Formula, Method, Remark, Forward Eb with the local minimum just ahead of the TS on the path as initial state [eV], Reverse barrier height measured from the first local minimum past the saddle point [eV]
the reaction cyclo[BBB]* → BBB* on Ru(0001), non-spin-polarized r2SCAN+rVV10//rev-vdW-DF2 in VASP, the same calculation in rev-vdW-DF2 missed its lab check; these minima needn't be the lowest, 0.130, 0.670
decomposition of adsorbed CH2OH to adsorbed CH2 and adsorbed OH on the Rh(111) surface, non-spin-polarized r2SCAN+rVV10//rev-vdW-DF2, the same calculation in rev-vdW-DF2 missed its lab check; these minima needn't be the lowest, 0.932, 1.263